Crystal & Symmetry & Case & Functional & Density of states within about 0.2 eV of the Fermi energy [states/eV per atom] \\
\hline
Ni5GeAs2 & Immm & (001) surface, 5.6 Å film & DFT-LDA & 0.944 \\
IO5Sr2 & C2 & (001) facet, 16.9 Å film & vdW-DF2 & 0.467 \\
B19 VPt & Pmma & (001) surface, 19.0 Å film & r2SCAN+SOC & 1.052 \\
Zr4RhGa & I422 & (100) surface, 13.3 Å film & HSE06 hybrid DFT & 0.663 \\